Relaxed structures from a DFT study of Zn on Ge's site at the Lomer edge dislocation in Ge (Fd-3m)

They can include metastable forms and reference structures, such as a clean host or a free molecule. Learned potentials proposed many of the starting structures, and made any amorphous part.

The defect in the dipole's cell (Ge559Zn, charge +1), relaxed in r2SCAN:
560
Lattice="19.962 -20.1924 -2.0262 19.9653 20.1924 1.9898 0 0 16.0607" pbc="T T T"
Ge 32.643 -6.302 -0.051
Ge 30.609 -4.731 -0.069
Ge 20.052 -18.039 -0.019
Ge 22.153 -16.593 -0.024
Ge 18.173 -16.547 -0.02
Ge 20.502 -12.269 -0.023
Ge 24.504 -12.276 -0.021
Ge 16.6 -12.21 -0.019
Ge 12.663 -12.086 -0.014
Ge 26.565 -10.85 -0.024
Ge 10.645 -10.765 -0.009
Ge 14.671 -10.766 -0.017
Ge 18.571 -10.791 -0.021
Ge 22.507 -10.816 -0.026
Ge 8.642 -6.776 -0.006
Ge 12.64 -6.775 -0.013
Ge 16.522 -6.607 -0.019
Ge 20.404 -6.483 -0.026
Ge 24.442 -6.443 -0.031
Ge 28.578 -6.302 -0.05
Ge 10.641 -5.479 -0.009
Ge 6.773 -5.268 -0.005
Ge 14.511 -5.267 -0.012
Ge 18.364 -5.052 -0.021
Ge 22.349 -5.026 -0.026
Ge 34.801 -4.95 -0.043
Ge 26.417 -4.949 -0.037
Ge 9.395 -1.313 -0.009
Ge 11.887 -1.314 -0.007
Ge 5.638 -0.822 -0.002
Ge 15.643 -0.821 -0.016
Ge 1.607 -0.745 0
Ge 19.68 -0.744 -0.02
Ge 23.73 -0.691 -0.027
Ge 37.491 -0.691 -0.038
Ge 27.818 -0.549 -0.034
Ge 33.406 -0.549 -0.038
Ge 19.676 -19.445 1.987
Ge 22.34 -15.162 1.987
Ge 18.37 -15.129 1.987
Ge 20.403 -13.696 1.984
Ge 24.425 -13.74 1.985
Ge 16.525 -13.581 1.988
Ge 10.642 -9.428 1.998
Ge 14.669 -9.424 1.99
Ge 18.573 -9.395 1.986
Ge 22.513 -9.363 1.982
Ge 26.581 -9.338 1.979
Ge 30.608 -9.327 1.976
Ge 8.625 -8.107 2.002
Ge 12.661 -8.106 1.996
Ge 16.6 -7.979 1.99
Ge 20.502 -7.912 1.984
Ge 24.513 -7.91 1.979
Ge 28.587 -7.811 1.968
Ge 10.64 -4.178 1.999
Ge 6.866 -3.906 2.004
Ge 14.415 -3.906 1.994
Ge 18.168 -3.635 1.985
Ge 22.161 -3.592 1.981
Ge 26.282 -3.492 1.974
Ge 34.939 -3.494 1.971
Ge 30.612 -3.254 1.971
Ge 8.868 -2.603 1.998
Ge 12.414 -2.604 2.001
Ge 5.187 -2.218 2.005
Ge 16.096 -2.217 1.993
Ge 20.056 -2.15 1.99
Ge 24.085 -2.106 1.984
Ge 37.135 -2.107 1.97
Ge 28.251 -1.961 1.976
Ge 32.971 -1.962 1.97
Ge 8.277 1.973 2.002
Ge 13.008 1.972 1.997
Ge 4.11 2.111 2.005
Ge 17.176 2.11 1.993
Ge 21.201 2.152 1.988
Ge 25.15 2.223 1.988
Ge 36.073 2.225 1.976
Ge 28.841 2.604 1.975
Ge 32.384 2.603 1.979
Ge 10.641 3.246 1.999
Ge 6.305 3.498 2.001
Ge 14.98 3.496 1.998
Ge 19.099 3.596 1.996
Ge 23.084 3.643 1.997
Ge 26.839 3.906 1.986
Ge 34.386 3.907 1.974
Ge 30.613 4.18 1.981
Ge 8.624 7.835 2
Ge 12.666 7.834 1.997
Ge 16.747 7.915 2
Ge 20.751 7.919 1.994
Ge 24.653 7.98 1.989
Ge 28.591 8.105 1.983
Ge 14.685 9.341 1.997
Ge 10.645 9.351 1.988
Ge 18.744 9.371 1.995
Ge 22.681 9.398 1.992
Ge 26.584 9.425 1.988
Ge 24.728 13.583 1.99
Ge 16.814 13.746 1.992
Ge 20.849 13.705 1.994
Ge 22.888 15.137 1.991
Ge 18.905 15.163 1.991
Ge 20.05 -18.041 3.997
Ge 22.15 -16.597 3.991
Ge 18.172 -16.547 3.99
Ge 20.503 -12.269 3.993
Ge 24.51 -12.269 3.99
Ge 16.6 -12.209 3.997
Ge 12.663 -12.085 4.002
Ge 10.645 -10.765 4.006
Ge 14.672 -10.765 3.999
Ge 18.573 -10.791 3.994
Ge 22.509 -10.815 3.991
Ge 26.574 -10.838 3.99
Ge 8.641 -6.776 4.01
Ge 12.64 -6.775 4.003
Ge 16.523 -6.607 3.997
Ge 20.404 -6.484 3.991
Ge 24.441 -6.445 3.989
Ge 28.567 -6.306 3.989
Ge 32.653 -6.307 3.986
Ge 10.641 -5.48 4.007
Ge 6.773 -5.268 4.011
Ge 14.511 -5.267 4.003
Ge 18.365 -5.052 3.995
Ge 22.349 -5.026 3.992
Ge 26.413 -4.947 3.99
Ge 34.806 -4.95 3.985
Ge 30.609 -4.764 3.987
Ge 9.395 -1.314 4.006
Ge 11.887 -1.315 4.008
Ge 5.637 -0.823 4.013
Ge 15.644 -0.822 3.999
Ge 1.605 -0.746 4.016
Ge 19.682 -0.745 3.996
Ge 23.73 -0.692 3.992
Ge 37.49 -0.693 3.981
Ge 27.835 -0.557 3.989
Ge 33.389 -0.558 3.984
Ge 7.864 0.556 4.009
Ge 13.418 0.556 4.004
Ge 3.758 0.694 4.012
Ge 17.527 0.693 4.002
Ge 21.577 0.747 3.999
Ge 25.612 0.827 3.995
Ge 35.613 0.827 3.979
Ge 29.365 1.316 3.985
Ge 31.86 1.315 3.988
Ge 10.643 4.781 4.007
Ge 6.44 4.96 4.009
Ge 14.848 4.959 4.005
Ge 18.91 5.029 4.004
Ge 22.884 5.06 4
Ge 26.741 5.267 3.992
Ge 34.48 5.269 3.983
Ge 30.611 5.482 3.987
Ge 8.594 6.316 4.006
Ge 12.692 6.315 4.004
Ge 16.823 6.45 4.006
Ge 20.85 6.493 4.003
Ge 24.731 6.608 3.998
Ge 28.612 6.776 3.992
Ge 32.612 6.777 3.984
Ge 18.741 10.825 4.003
Ge 22.68 10.795 3.999
Ge 26.581 10.766 3.996
Ge 14.674 10.852 4.001
Ge 24.653 12.211 3.997
Ge 16.741 12.279 4
Ge 20.751 12.276 4
Ge 12.666 12.38 3.992
Ge 19.093 16.597 4.001
Ge 23.08 16.555 4
Ge 21.197 18.04 3.996
Ge 19.676 -19.447 6.004
Ge 22.34 -15.162 5.998
Ge 18.366 -15.134 6.002
Ge 20.4 -13.699 5.999
Ge 24.425 -13.74 5.995
Ge 16.525 -13.582 6.003
Ge 10.642 -9.428 6.013
Ge 14.669 -9.424 6.006
Ge 18.573 -9.395 6.002
Ge 22.513 -9.362 5.999
Ge 26.581 -9.338 6.001
Ge 30.608 -9.327 6
Ge 8.624 -8.107 6.018
Ge 12.661 -8.106 6.011
Ge 16.6 -7.979 6.006
Ge 20.502 -7.913 6.001
Ge 24.513 -7.91 6.001
Ge 28.587 -7.811 6.009
Ge 10.641 -4.178 6.014
Ge 6.866 -3.906 6.019
Ge 14.416 -3.906 6.009
Ge 18.168 -3.635 6
Ge 22.162 -3.592 5.999
Ge 26.282 -3.491 6.002
Ge 34.94 -3.494 5.999
Ge 30.613 -3.253 6.002
Ge 8.868 -2.603 6.013
Ge 12.414 -2.603 6.016
Ge 5.187 -2.218 6.02
Ge 16.096 -2.217 6.009
Ge 20.056 -2.15 6.006
Ge 24.085 -2.105 6.004
Ge 37.135 -2.107 5.99
Ge 28.252 -1.961 6.004
Ge 32.971 -1.962 5.998
Ge 8.276 1.972 6.017
Ge 13.008 1.971 6.011
Ge 4.11 2.111 6.02
Ge 17.176 2.11 6.008
Ge 21.202 2.151 6.005
Ge 25.15 2.222 5.999
Ge 36.072 2.225 5.985
Ge 28.841 2.603 5.994
Ge 32.384 2.603 5.998
Ge 10.641 3.244 6.014
Ge 6.305 3.497 6.016
Ge 14.979 3.495 6.013
Ge 19.1 3.594 6.011
Ge 23.084 3.642 6.007
Ge 26.839 3.906 6.001
Ge 34.386 3.907 5.989
Ge 30.613 4.18 5.994
Ge 8.624 7.834 6.015
Ge 12.666 7.833 6.013
Ge 16.743 7.92 6.011
Ge 20.75 7.92 6.01
Ge 24.652 7.98 6.005
Ge 28.59 8.106 5.999
Ge 10.645 9.348 6.014
Ge 14.677 9.352 6.012
Ge 18.742 9.373 6.012
Ge 22.68 9.399 6.007
Ge 26.583 9.425 6.004
Ge 24.727 13.583 6.005
Ge 16.816 13.744 6.011
Ge 20.849 13.704 6.01
Ge 22.887 15.137 6.007
Ge 18.906 15.164 6.008
Ge 20.051 -18.04 8.012
Ge 18.168 -16.552 8.008
Ge 22.152 -16.594 8.006
Ge 20.501 -12.271 8.007
Ge 24.504 -12.276 8.002
Ge 16.599 -12.211 8.012
Ge 12.662 -12.087 8.016
Ge 10.645 -10.766 8.021
Ge 14.671 -10.766 8.013
Ge 18.571 -10.792 8.009
Ge 22.507 -10.817 8.006
Ge 26.565 -10.85 8.004
Ge 8.642 -6.776 8.025
Ge 12.64 -6.775 8.018
Ge 16.522 -6.607 8.012
Ge 20.404 -6.483 8.007
Ge 24.443 -6.443 8.009
Ge 28.578 -6.301 8.027
Ge 32.643 -6.302 8.024
Ge 10.641 -5.479 8.022
Ge 6.773 -5.268 8.026
Ge 14.511 -5.267 8.018
Ge 18.364 -5.052 8.011
Ge 22.349 -5.026 8.01
Ge 34.801 -4.95 8.012
Ge 26.418 -4.948 8.017
Ge 30.61 -4.731 8.042
Ge 9.394 -1.314 8.021
Ge 11.887 -1.314 8.023
Ge 5.638 -0.822 8.028
Ge 15.643 -0.821 8.014
Ge 1.606 -0.745 8.031
Ge 19.68 -0.744 8.011
Ge 23.73 -0.691 8.011
Ge 37.49 -0.692 8.001
Ge 27.819 -0.549 8.013
Ge 33.407 -0.548 8.007
Ge 7.864 0.556 8.025
Ge 13.418 0.556 8.02
Ge 3.759 0.693 8.027
Ge 17.526 0.693 8.017
Ge 21.577 0.745 8.015
Ge 25.609 0.832 8.004
Ge 35.617 0.833 7.988
Ge 29.365 1.311 8.001
Ge 31.86 1.311 8.003
Ge 10.643 4.78 8.021
Ge 6.44 4.96 8.023
Ge 14.848 4.958 8.019
Ge 18.911 5.028 8.015
Ge 22.888 5.054 8.015
Ge 26.741 5.265 8.008
Ge 34.48 5.267 7.998
Ge 30.611 5.479 8.003
Ge 8.594 6.316 8.024
Ge 12.692 6.314 8.021
Ge 16.824 6.45 8.017
Ge 20.852 6.49 8.018
Ge 24.731 6.607 8.013
Ge 28.612 6.774 8.007
Ge 32.612 6.775 7.999
Ge 18.741 10.826 8.02
Ge 22.679 10.795 8.015
Ge 26.581 10.766 8.011
Ge 14.674 10.852 8.023
Ge 24.653 12.211 8.012
Ge 16.741 12.279 8.022
Ge 20.751 12.276 8.017
Ge 12.667 12.38 8.032
Ge 19.093 16.597 8.019
Ge 23.08 16.555 8.016
Ge 21.197 18.04 8.012
Ge 19.675 -19.446 10.018
Ge 22.341 -15.16 10.015
Ge 18.366 -15.135 10.017
Ge 20.401 -13.699 10.014
Ge 24.427 -13.738 10.013
Ge 16.524 -13.583 10.018
Ge 10.642 -9.429 10.028
Ge 14.667 -9.425 10.02
Ge 18.571 -9.395 10.016
Ge 22.511 -9.362 10.012
Ge 26.577 -9.347 10.004
Ge 30.608 -9.311 10.015
Ge 8.625 -8.108 10.033
Ge 12.661 -8.106 10.026
Ge 16.598 -7.979 10.021
Ge 20.499 -7.913 10.016
Ge 24.51 -7.914 10.017
Ge 28.563 -7.817 10.049
Ge 10.641 -4.178 10.029
Ge 6.867 -3.906 10.034
Ge 14.415 -3.906 10.024
Ge 18.167 -3.634 10.016
Ge 22.161 -3.589 10.015
Ge 26.295 -3.488 10.028
Ge 34.928 -3.49 10.025
Ge 8.868 -2.602 10.028
Ge 12.413 -2.603 10.031
Ge 5.188 -2.218 10.035
Ge 16.095 -2.216 10.024
Ge 20.056 -2.15 10.02
Ge 24.092 -2.111 10.019
Ge 37.128 -2.113 10.006
Ge 28.281 -1.969 9.997
Ge 32.942 -1.968 9.99
Ge 8.277 1.972 10.032
Ge 13.008 1.972 10.027
Ge 4.11 2.111 10.035
Ge 17.177 2.11 10.023
Ge 21.201 2.151 10.02
Ge 25.155 2.215 10.018
Ge 36.067 2.217 10.005
Ge 28.842 2.6 10.009
Ge 32.383 2.6 10.014
Ge 10.641 3.246 10.03
Ge 6.304 3.498 10.031
Ge 14.98 3.496 10.028
Ge 19.099 3.596 10.026
Ge 23.088 3.637 10.025
Ge 26.84 3.903 10.016
Ge 34.385 3.903 10.004
Ge 30.613 4.178 10.011
Ge 8.624 7.835 10.03
Ge 12.666 7.834 10.028
Ge 16.748 7.915 10.023
Ge 20.752 7.918 10.024
Ge 24.653 7.979 10.019
Ge 28.591 8.104 10.014
Ge 14.685 9.341 10.026
Ge 10.645 9.351 10.04
Ge 18.745 9.371 10.027
Ge 22.682 9.398 10.022
Ge 26.584 9.424 10.019
Ge 24.727 13.584 10.02
Ge 16.814 13.746 10.031
Ge 20.849 13.705 10.026
Ge 22.887 15.137 10.022
Ge 18.905 15.163 10.026
Ge 30.615 -3.255 10.095
Ge 20.051 -18.039 12.026
Ge 18.169 -16.552 12.022
Ge 22.152 -16.594 12.021
Ge 20.502 -12.27 12.023
Ge 24.508 -12.271 12.021
Ge 16.6 -12.211 12.026
Ge 12.663 -12.087 12.032
Ge 10.645 -10.766 12.036
Ge 14.671 -10.766 12.029
Ge 18.572 -10.792 12.024
Ge 22.508 -10.817 12.021
Ge 26.569 -10.842 12.02
Ge 8.643 -6.776 12.04
Ge 12.638 -6.775 12.033
Ge 16.516 -6.608 12.027
Ge 20.391 -6.483 12.021
Ge 24.423 -6.435 12.019
Ge 28.605 -6.268 12.019
Ge 32.614 -6.267 12.017
Ge 10.641 -5.479 12.037
Ge 6.777 -5.268 12.041
Ge 14.508 -5.267 12.033
Ge 18.356 -5.052 12.025
Ge 22.334 -5.029 12.022
Ge 26.416 -4.985 12.02
Ge 34.801 -4.987 12.015
Zn 30.608 -4.804 12.017
Ge 9.395 -1.314 12.036
Ge 11.887 -1.314 12.039
Ge 5.638 -0.822 12.044
Ge 15.643 -0.821 12.03
Ge 1.605 -0.745 12.046
Ge 19.682 -0.744 12.026
Ge 23.732 -0.692 12.022
Ge 37.488 -0.693 12.012
Ge 27.836 -0.574 12.019
Ge 33.388 -0.574 12.015
Ge 7.864 0.556 12.04
Ge 13.418 0.556 12.035
Ge 3.758 0.694 12.042
Ge 17.527 0.693 12.032
Ge 21.579 0.745 12.029
Ge 25.622 0.819 12.025
Ge 35.603 0.82 12.01
Ge 29.365 1.305 12.016
Ge 31.86 1.304 12.018
Ge 10.643 4.782 12.037
Ge 6.44 4.96 12.039
Ge 14.848 4.959 12.035
Ge 18.91 5.03 12.032
Ge 22.887 5.054 12.029
Ge 26.741 5.264 12.022
Ge 34.48 5.266 12.013
Ge 30.611 5.479 12.017
Ge 8.593 6.316 12.039
Ge 12.693 6.315 12.037
Ge 16.822 6.452 12.035
Ge 20.852 6.49 12.033
Ge 24.731 6.607 12.028
Ge 28.612 6.773 12.022
Ge 32.612 6.774 12.014
Ge 14.677 10.844 12.026
Ge 18.743 10.826 12.034
Ge 22.681 10.794 12.03
Ge 26.582 10.765 12.026
Ge 24.654 12.211 12.027
Ge 16.743 12.276 12.038
Ge 20.753 12.276 12.032
Ge 19.094 16.6 12.035
Ge 23.082 16.556 12.031
Ge 21.197 18.04 12.027
Ge 12.69 12.376 12.072
Ge 30.613 -3.255 13.939
Ge 19.678 -19.446 14.032
Ge 22.342 -15.16 14.03
Ge 18.366 -15.134 14.031
Ge 20.401 -13.699 14.029
Ge 24.427 -13.738 14.028
Ge 16.525 -13.582 14.034
Ge 10.642 -9.429 14.043
Ge 14.668 -9.425 14.036
Ge 18.571 -9.395 14.032
Ge 22.511 -9.362 14.028
Ge 26.576 -9.348 14.036
Ge 30.608 -9.311 14.021
Ge 8.625 -8.107 14.048
Ge 12.661 -8.106 14.041
Ge 16.598 -7.979 14.036
Ge 20.499 -7.913 14.029
Ge 24.51 -7.913 14.023
Ge 28.562 -7.817 13.989
Ge 10.641 -4.178 14.044
Ge 6.867 -3.906 14.049
Ge 14.415 -3.906 14.039
Ge 18.167 -3.634 14.03
Ge 22.161 -3.59 14.026
Ge 26.294 -3.488 14.009
Ge 34.927 -3.49 14.007
Ge 8.868 -2.602 14.044
Ge 12.414 -2.603 14.047
Ge 16.095 -2.216 14.039
Ge 20.056 -2.15 14.036
Ge 24.092 -2.111 14.03
Ge 37.128 -2.112 14.016
Ge 28.28 -1.968 14.045
Ge 32.942 -1.968 14.039
Ge 8.277 1.973 14.047
Ge 13.008 1.972 14.042
Ge 17.177 2.11 14.038
Ge 21.201 2.151 14.034
Ge 25.155 2.214 14.03
Ge 36.067 2.217 14.017
Ge 28.842 2.6 14.02
Ge 32.383 2.599 14.024
Ge 10.641 3.246 14.045
Ge 6.304 3.498 14.046
Ge 14.98 3.496 14.043
Ge 19.099 3.596 14.042
Ge 23.088 3.637 14.039
Ge 26.84 3.903 14.031
Ge 34.385 3.903 14.02
Ge 30.613 4.178 14.025
Ge 8.624 7.837 14.045
Ge 12.665 7.836 14.043
Ge 16.744 7.919 14.042
Ge 20.751 7.919 14.039
Ge 24.653 7.979 14.034
Ge 28.59 8.105 14.029
Ge 14.681 9.349 14.042
Ge 10.645 9.351 14.044
Ge 18.744 9.372 14.041
Ge 22.681 9.398 14.037
Ge 26.583 9.424 14.034
Ge 24.733 13.583 14.035
Ge 20.861 13.706 14.04
Ge 16.832 13.754 14.042
Ge 22.896 15.137 14.037
Ge 18.92 15.161 14.039
Ge 5.188 -2.218 14.051
Ge 4.11 2.111 14.05
Ge 17.526 0.693 16.048
Ge 21.577 0.746 16.044
Ge 25.608 0.832 16.048
Ge 35.617 0.833 16.032
Ge 29.365 1.311 16.031
Ge 31.86 1.311 16.033
Ge 18.91 5.03 16.047
Ge 22.887 5.055 16.044
Ge 26.741 5.266 16.036
Ge 34.48 5.267 16.027
Ge 30.611 5.479 16.032
Ge 12.693 6.315 16.05
Ge 20.852 6.49 16.048
Ge 24.731 6.608 16.043
Ge 28.612 6.774 16.037
Ge 32.612 6.775 16.029
Ge 18.743 10.826 16.049
Ge 22.681 10.794 16.045
Ge 26.582 10.766 16.041
Ge 24.654 12.211 16.042
Ge 16.743 12.276 16.044
Ge 20.753 12.275 16.046
Ge 12.689 12.376 16.013
Ge 19.093 16.6 16.046
Ge 23.082 16.556 16.046
Ge 21.198 18.04 16.042
Ge 7.864 0.557 16.055
Ge 13.418 0.556 16.05
Ge 3.76 0.694 16.057
Ge 10.643 4.782 16.052
Ge 6.44 4.96 16.054
Ge 14.848 4.959 16.05
Ge 8.593 6.316 16.052
Ge 16.822 6.452 16.05
Ge 14.676 10.845 16.058
